DFT results

When a sheet of Ga2 Se1 Te1 (in-plane εxx = εyy = +1%) is calculated with HSE (remark: doubtful), the CBM depth below vacuum is 3.92 eV. We ran HSE06@PBE on a sheet of CdI2 (+1% biaxial strain in its plane) and found that its CBM depth below vacuum is 3.62 eV. We ran HSE06@PBE on a sheet of Mo1 Te4 W1 (in-plane εxx = εyy = -1.2%) and found that its CBM depth below vacuum is 3.23 eV. We ran SCAN on a sheet of HfNI and found that its CBM depth below vacuum is 4.11 eV. When a sheet of Pt1 Se4 Sn1 (in-plane εxx = εyy = +1.5%) is calculated with r²SCAN, the CBM depth below vacuum is 4.78 eV. When a sheet of Mo1 S7 Te1 W3 (in-plane εxx = εyy = +1.2%) is calculated with r²SCAN (remark: doubtful), the CBM depth below vacuum is 3.94 eV. We ran revPBE on a sheet of S2 Sb2 Sn1 Te2 (in-plane εxx = εyy = +4%) (remark: doubtful) and found that its CBM depth below vacuum is 5.00 eV. We ran DFT-LDA on a sheet of Mo1 S1 Se1 and found that its CBM depth below vacuum is 4.39 eV. When a sheet of Ca1 F2 I2 Sn1 is calculated with DFT-LDA (remark: doubtful), the CBM depth below vacuum is 3.83 eV. We ran PBE+D4 on a sheet of Bi4Se3Te3 (on the lattice of Bi4S3Te3) and found that its CBM depth below vacuum is 4.60 eV. When a sheet of Bi1 Ge1 In1 Te4 is calculated with HSEsol (remark: doubtful), the CBM depth below vacuum is 5.25 eV. We ran PBEsol+D3(BJ) on a sheet of Bi2 Se2 Te1 and found that its CBM depth below vacuum is 4.64 eV. When a sheet of S1 Se1 Sn1 is calculated with GGA-PBE (remark: doubtful), the CBM depth below vacuum is 5.18 eV. We ran RPBE on a sheet of CaCdCl4 (+1.5% uniaxial strain in its plane, at right angles to a shortest lattice vector) and found that its CBM depth below vacuum is 4.06 eV. We ran optB88-vdW on a sheet of Cd1 P2 S6 Sn1 and found that its CBM depth below vacuum is 4.04 eV. When a sheet of Sc2 Se1 Te2 is calculated with GGA-PBE, the CBM depth below vacuum is 4.92 eV.